Simulation summary

| crystal | space group | system | method | remark | result |
|---|---|---|---|---|---|
| La2Rh3Si5 | Ibam | r2SCAN structure, axes c < a < b | r2SCAN with spin–orbit coupling + Boltzmann transport with a constant mean free path | the same calculation in r2SCAN missed its lab check | initial slope dρ_H/dB of the ordinary Hall resistivity for B ∥ a at 295 K (negative if electron-like) -4.04 ×10⁻¹⁰ m³/C; low-field ordinary Hall constant at 295 K for a field applied along the b direction (positive if hole-like) -3.44 ×10⁻¹⁰ m³/C; weak-field ordinary Hall constant at 295 K for a c-axis field (positive if hole-like) -4.95 ×10⁻¹⁰ m³/C; directional mean of the ordinary Hall coefficient for ωcτ ≪ 1 at 295 K (RH < 0 for electrons) -4.14 ×10⁻¹⁰ m³/C |
| HgIn | R-3m | - | RPBE + Boltzmann transport with electron-phonon scattering | the same calculation in r2SCAN missed its lab check on Hall coefficients for a constant mean free path; this method's cell differs greatly from the main one's | initial slope dρ_H/dB of the ordinary Hall resistivity for B ∥ a at 295 K (negative if electron-like) -2.03 ×10⁻¹⁰ m³/C; weak-field ordinary Hall constant at 295 K for a c-axis field (positive if hole-like) -0.854 ×10⁻¹⁰ m³/C; directional mean of the ordinary Hall coefficient for ωcτ ≪ 1 at 295 K (RH < 0 for electrons) -1.64 ×10⁻¹⁰ m³/C; phonon-limited μH at 295 K (from directional averages) 4.2 cm2/V·s |
| Li2CdGe | Fm-3m | r2SCAN structure | r2SCAN + Boltzmann transport with a constant relaxation time | this method missed its lab check on Hall coefficients for a constant mean free path; the lattice has imaginary phonons at 295 K in one or more functionals; the mean Hall coefficient's sign depends on the scattering that is assumed | ordinary low-field Hall coefficient RH at 295 K (negative for electrons) -1.43 ×10⁻¹⁰ m³/C |
| NbNiTe5 | Cmcm | relaxed using the r2SCAN functional, a the shortest axis and c the longest | r2SCAN with spin–orbit coupling + Boltzmann transport with a constant mean free path | the same calculation in r2SCAN missed its lab check; without dispersion, so weakly bound layers or chains may lie too far apart; a component's sign depends on the scattering that is assumed; so anisotropic that a polycrystal's value can lie far from the mean | initial slope dρ_H/dB of the ordinary Hall resistivity for B ∥ a at 295 K (negative if electron-like) -44.0 ×10⁻¹⁰ m³/C; low-field ordinary Hall constant at 295 K for a field applied along the b direction (positive if hole-like) 7.16 ×10⁻¹⁰ m³/C; weak-field ordinary Hall constant at 295 K for a c-axis field (positive if hole-like) 9.45 ×10⁻¹⁰ m³/C; directional mean of the ordinary Hall coefficient for ωcτ ≪ 1 at 295 K (RH < 0 for electrons) -9.12 ×10⁻¹⁰ m³/C |
| Zr3AlN | Cmcm | r²SCAN geometry, a < c < b setting | r2SCAN with spin–orbit coupling + Boltzmann transport with a constant relaxation time | the same calculation in r2SCAN missed its lab check on Hall coefficients for a constant mean free path; so anisotropic that a polycrystal's value can lie far from the mean | initial slope dρ_H/dB of the ordinary Hall resistivity for B ∥ a at 295 K (negative if electron-like) 10.6 ×10⁻¹⁰ m³/C; low-field ordinary Hall constant at 295 K for a field applied along the b direction (positive if hole-like) 0.786 ×10⁻¹⁰ m³/C; weak-field ordinary Hall constant at 295 K for a c-axis field (positive if hole-like) -2.94 ×10⁻¹⁰ m³/C; directional mean of the ordinary Hall coefficient for ωcτ ≪ 1 at 295 K (RH < 0 for electrons) 2.81 ×10⁻¹⁰ m³/C |
| Ca2In | Pnma | relaxed using the r2SCAN functional, b the shortest axis and c the longest | PBEsol + Boltzmann transport with a constant mean free path | the same calculation in r2SCAN missed its lab check | initial slope dρ_H/dB of the ordinary Hall resistivity for B ∥ a at 295 K (negative if electron-like) -2.43 ×10⁻¹⁰ m³/C; low-field ordinary Hall constant at 295 K for a field applied along the b direction (positive if hole-like) -7.74 ×10⁻¹⁰ m³/C; weak-field ordinary Hall constant at 295 K for a c-axis field (positive if hole-like) -3.13 ×10⁻¹⁰ m³/C; directional mean of the ordinary Hall coefficient for ωcτ ≪ 1 at 295 K (RH < 0 for electrons) -4.43 ×10⁻¹⁰ m³/C |
| La3Ir2 | R-3 | structure optimized with r2SCAN | PBEsol + Boltzmann transport with a constant relaxation time | the same calculation in r2SCAN missed its lab check on Hall coefficients for a constant mean free path; the structure isn't fully relaxed | initial slope dρ_H/dB of the ordinary Hall resistivity for B ∥ a at 295 K (negative if electron-like) -0.039 ×10⁻¹⁰ m³/C; weak-field ordinary Hall constant at 295 K for a c-axis field (positive if hole-like) -12.1 ×10⁻¹⁰ m³/C; directional mean of the ordinary Hall coefficient for ωcτ ≪ 1 at 295 K (RH < 0 for electrons) -4.07 ×10⁻¹⁰ m³/C |
| LuIrSn | P-62m | r2SCAN structure | PBEsol + Boltzmann transport with a constant relaxation time | the same calculation in r2SCAN missed its lab check on Hall coefficients for a constant mean free path; a component's sign depends on the scattering that is assumed; so anisotropic that a polycrystal's value can lie far from the mean | initial slope dρ_H/dB of the ordinary Hall resistivity for B ∥ a at 295 K (negative if electron-like) 0.787 ×10⁻¹⁰ m³/C; weak-field ordinary Hall constant at 295 K for a c-axis field (positive if hole-like) 16.5 ×10⁻¹⁰ m³/C; directional mean of the ordinary Hall coefficient for ωcτ ≪ 1 at 295 K (RH < 0 for electrons) 6.01 ×10⁻¹⁰ m³/C |
| Ca2MgPd2 | Immm | r2SCAN structure, axes a < b < c | r2SCAN + Boltzmann transport with a constant relaxation time | this method missed its lab check on Hall coefficients for a constant mean free path; the mean Hall coefficient's sign depends on the scattering that is assumed | initial slope dρ_H/dB of the ordinary Hall resistivity for B ∥ a at 295 K (negative if electron-like) 0.060 ×10⁻¹⁰ m³/C; low-field ordinary Hall constant at 295 K for a field applied along the b direction (positive if hole-like) -0.695 ×10⁻¹⁰ m³/C; weak-field ordinary Hall constant at 295 K for a c-axis field (positive if hole-like) 0.288 ×10⁻¹⁰ m³/C; directional mean of the ordinary Hall coefficient for ωcτ ≪ 1 at 295 K (RH < 0 for electrons) -0.116 ×10⁻¹⁰ m³/C |
| L21 Cu2TiAl | - | structure optimized with r2SCAN | LAK + Boltzmann transport with a constant mean free path | the same calculation in r2SCAN missed its lab check | ordinary low-field Hall coefficient RH at 295 K (negative for electrons) -1.93 ×10⁻¹⁰ m³/C |
| PdGa | P213 | r2SCAN structure | LAK + Boltzmann transport with a constant mean free path | the same calculation in r2SCAN missed its lab check | ordinary low-field Hall coefficient RH at 295 K (negative for electrons) 5.78 ×10⁻¹⁰ m³/C |
| LaNi2In | Pmma | r2SCAN structure, axes b < a < c | r2SCAN with spin–orbit coupling + Boltzmann transport with a constant mean free path | the same calculation in r2SCAN missed its lab check | initial slope dρ_H/dB of the ordinary Hall resistivity for B ∥ a at 295 K (negative if electron-like) 1.99 ×10⁻¹⁰ m³/C; low-field ordinary Hall constant at 295 K for a field applied along the b direction (positive if hole-like) -2.91 ×10⁻¹⁰ m³/C; weak-field ordinary Hall constant at 295 K for a c-axis field (positive if hole-like) -0.359 ×10⁻¹⁰ m³/C; directional mean of the ordinary Hall coefficient for ωcτ ≪ 1 at 295 K (RH < 0 for electrons) -0.426 ×10⁻¹⁰ m³/C |
| HfSiSe | P4/nmm | structure optimized with r2SCAN | r2SCAN with spin–orbit coupling + Boltzmann transport with a constant relaxation time | the same calculation in r2SCAN missed its lab check on Hall coefficients for a constant mean free path; so anisotropic that a polycrystal's value can lie far from the mean | initial slope dρ_H/dB of the ordinary Hall resistivity for B ∥ a at 295 K (negative if electron-like) -15.5 ×10⁻¹⁰ m³/C; weak-field ordinary Hall constant at 295 K for a c-axis field (positive if hole-like) 3.56 ×10⁻¹⁰ m³/C; directional mean of the ordinary Hall coefficient for ωcτ ≪ 1 at 295 K (RH < 0 for electrons) -9.14 ×10⁻¹⁰ m³/C |
| Ta6Ga5 | P63/mmc | r2SCAN structure | LAK + Boltzmann transport with a constant mean free path | the same calculation in r2SCAN missed its lab check | initial slope dρ_H/dB of the ordinary Hall resistivity for B ∥ a at 295 K (negative if electron-like) 6.87 ×10⁻¹⁰ m³/C; weak-field ordinary Hall constant at 295 K for a c-axis field (positive if hole-like) 7.30 ×10⁻¹⁰ m³/C; directional mean of the ordinary Hall coefficient for ωcτ ≪ 1 at 295 K (RH < 0 for electrons) 7.01 ×10⁻¹⁰ m³/C |
| LuRhGe | Pnma | relaxed using the r2SCAN functional, b the shortest axis and c the longest | r2SCAN + Boltzmann transport with a constant mean free path | this method missed its lab check; the bands' parts of the mean Hall coefficient nearly cancel, so unequal scattering could change even its sign | initial slope dρ_H/dB of the ordinary Hall resistivity for B ∥ a at 295 K (negative if electron-like) 3.47 ×10⁻¹⁰ m³/C; low-field ordinary Hall constant at 295 K for a field applied along the b direction (positive if hole-like) 2.01 ×10⁻¹⁰ m³/C; weak-field ordinary Hall constant at 295 K for a c-axis field (positive if hole-like) -5.17 ×10⁻¹⁰ m³/C; directional mean of the ordinary Hall coefficient for ωcτ ≪ 1 at 295 K (RH < 0 for electrons) 0.107 ×10⁻¹⁰ m³/C |
| NbSn2 | Fddd | r2SCAN structure, axes a < b < c | HSE06 + Boltzmann transport with a constant mean free path | the same calculation in r2SCAN missed its lab check; a component's sign depends on the scattering that is assumed | initial slope dρ_H/dB of the ordinary Hall resistivity for B ∥ a at 295 K (negative if electron-like) -1.69 ×10⁻¹⁰ m³/C; low-field ordinary Hall constant at 295 K for a field applied along the b direction (positive if hole-like) 3.50 ×10⁻¹⁰ m³/C; weak-field ordinary Hall constant at 295 K for a c-axis field (positive if hole-like) -1.69 ×10⁻¹⁰ m³/C; directional mean of the ordinary Hall coefficient for ωcτ ≪ 1 at 295 K (RH < 0 for electrons) 0.040 ×10⁻¹⁰ m³/C |
| SrIn4 | C2/m | r2SCAN-optimized geometry with lattice parameters b < c < a | PBEsol + Boltzmann transport with a constant relaxation time | the same calculation in r2SCAN missed its lab check on Hall coefficients for a constant mean free path; the mean Hall coefficient's sign depends on the scattering that is assumed; so anisotropic that a polycrystal's value can lie far from the mean | directional mean of the ordinary Hall coefficient for ωcτ ≪ 1 at 295 K (RH < 0 for electrons) 1.38 ×10⁻¹⁰ m³/C |
| TaIr | Pmma | r2SCAN-optimized geometry with lattice parameters b < c < a | HSE06 + Boltzmann transport with a constant relaxation time | the same calculation in r2SCAN missed its lab check on Hall coefficients for a constant mean free path; a component's sign depends on the scattering that is assumed | initial slope dρ_H/dB of the ordinary Hall resistivity for B ∥ a at 295 K (negative if electron-like) 0.609 ×10⁻¹⁰ m³/C; low-field ordinary Hall constant at 295 K for a field applied along the b direction (positive if hole-like) 0.808 ×10⁻¹⁰ m³/C; weak-field ordinary Hall constant at 295 K for a c-axis field (positive if hole-like) 0.866 ×10⁻¹⁰ m³/C; directional mean of the ordinary Hall coefficient for ωcτ ≪ 1 at 295 K (RH < 0 for electrons) 0.761 ×10⁻¹⁰ m³/C |
| Au2Bi | Fd-3m | structure optimized with r2SCAN | HSE06 + Boltzmann transport with a constant relaxation time | the same calculation in r2SCAN missed its lab check on Hall coefficients for a constant mean free path | ordinary low-field Hall coefficient RH at 295 K (negative for electrons) 0.094 ×10⁻¹⁰ m³/C |
| Nb3AsTe3 | P63/m | r2SCAN structure | r2SCAN with spin–orbit coupling + Boltzmann transport with a constant mean free path | the same calculation in r2SCAN missed its lab check; so anisotropic that a polycrystal's value can lie far from the mean | initial slope dρ_H/dB of the ordinary Hall resistivity for B ∥ a at 295 K (negative if electron-like) -21.4 ×10⁻¹⁰ m³/C; weak-field ordinary Hall constant at 295 K for a c-axis field (positive if hole-like) -25.8 ×10⁻¹⁰ m³/C; directional mean of the ordinary Hall coefficient for ωcτ ≪ 1 at 295 K (RH < 0 for electrons) -22.9 ×10⁻¹⁰ m³/C |
| SrZn11 | I41/amd | structure optimized with r2SCAN | r2SCAN + Boltzmann transport with a constant mean free path | this method missed its lab check; the mean Hall coefficient's sign depends on the scattering that is assumed; the bands' parts of the mean Hall coefficient nearly cancel, so unequal scattering could change even its sign | initial slope dρ_H/dB of the ordinary Hall resistivity for B ∥ a at 295 K (negative if electron-like) 3.56 ×10⁻¹⁰ m³/C; weak-field ordinary Hall constant at 295 K for a c-axis field (positive if hole-like) -0.080 ×10⁻¹⁰ m³/C; directional mean of the ordinary Hall coefficient for ωcτ ≪ 1 at 295 K (RH < 0 for electrons) 2.35 ×10⁻¹⁰ m³/C |
| YPt2Si2 | I4/mmm | structure optimized with r2SCAN | LAK + Boltzmann transport with a constant relaxation time | the same calculation in r2SCAN missed its lab check on Hall coefficients for a constant mean free path | initial slope dρ_H/dB of the ordinary Hall resistivity for B ∥ a at 295 K (negative if electron-like) 1.75 ×10⁻¹⁰ m³/C; weak-field ordinary Hall constant at 295 K for a c-axis field (positive if hole-like) -1.34 ×10⁻¹⁰ m³/C; directional mean of the ordinary Hall coefficient for ωcτ ≪ 1 at 295 K (RH < 0 for electrons) 0.718 ×10⁻¹⁰ m³/C |
| Ba3Al2Ge2 | Immm | relaxed using the r2SCAN functional, a the shortest axis and c the longest | r2SCAN + Boltzmann transport with a constant relaxation time | this method missed its lab check on Hall coefficients for a constant mean free path; a component's sign depends on the scattering that is assumed; so anisotropic that a polycrystal's value can lie far from the mean | initial slope dρ_H/dB of the ordinary Hall resistivity for B ∥ a at 295 K (negative if electron-like) 45.5 ×10⁻¹⁰ m³/C; low-field ordinary Hall constant at 295 K for a field applied along the b direction (positive if hole-like) -6.49 ×10⁻¹⁰ m³/C; weak-field ordinary Hall constant at 295 K for a c-axis field (positive if hole-like) 3.62 ×10⁻¹⁰ m³/C; directional mean of the ordinary Hall coefficient for ωcτ ≪ 1 at 295 K (RH < 0 for electrons) 14.2 ×10⁻¹⁰ m³/C |
| MgHg2 | I4/mmm | r2SCAN structure | HSE06 + Boltzmann transport with a constant mean free path | the same calculation in r2SCAN missed its lab check; a component's sign depends on the scattering that is assumed | initial slope dρ_H/dB of the ordinary Hall resistivity for B ∥ a at 295 K (negative if electron-like) 0.517 ×10⁻¹⁰ m³/C; weak-field ordinary Hall constant at 295 K for a c-axis field (positive if hole-like) -2.27 ×10⁻¹⁰ m³/C; directional mean of the ordinary Hall coefficient for ωcτ ≪ 1 at 295 K (RH < 0 for electrons) -0.411 ×10⁻¹⁰ m³/C |